Simulation summary

According to RPBE, BaPtPb in P6̄m2, No. 187 has an average DOS within approximately ±0.2 eV of the Fermi level of 0.630 states/eV per atom and a mean Fermi speed of 5.543 10⁵ m/s.
At the PBEsol level, LiZrZn₂ in Fm3̄m, No. 225 (under 2 GPa) shows an average DOS within approximately ±0.2 eV of the Fermi level of 0.428 states/eV per atom and a mean Fermi speed of 5.640 10⁵ m/s.
At the revTPSS level, WMoSi₄ in C2/m, No. 12 shows an average DOS within approximately ±0.2 eV of the Fermi level of 0.080 states/eV per atom.
According to PBE, B2 CoGa in Pm3̄m, No. 221 has an average DOS within approximately ±0.2 eV of the Fermi level of 0.622 states/eV per atom.
At the LAK level, rutile-type tungsten dioxide shows an average DOS within approximately ±0.2 eV of the Fermi level of 0.256 states/eV per atom.
According to PBEsol, PbGeP₂ in I4̄2d, No. 122 (remark: doubtful) has an average DOS within approximately ±0.2 eV of the Fermi level of 0.045 states/eV per atom.
At the PBE level, Mn3FeSi4 in R3 shows an average DOS within approximately ±0.2 eV of the Fermi level of 0.710 states/eV per atom, a DOS spin polarization near EF of -52.93 % and a largest local magnetic moment (spin contribution) of 0.898 Bohr magnetons.
At the WC level, Ti₂NbVSi₄ in Pmm2, No. 25 shows an average DOS within approximately ±0.2 eV of the Fermi level of 0.624 states/eV per atom.